Compound	Symmetry	Case	Method	ΔE$_{sub}$ [eV]
NbPt$_{2}$	Immm, orthorhombic	substitutional gold on the platinum site (AuPt), substituted fraction x = 1/18	optPBE-vdW	0.85
Ga$_{4}$TeSe$_{3}$	Pmn2$_{1}$, orthorhombic	substitutional bromine on the tellurium site (BrTe), substituted fraction x = 1/4	MACE-MPA-0+D3(BJ) (machine-learned potential)	-0.60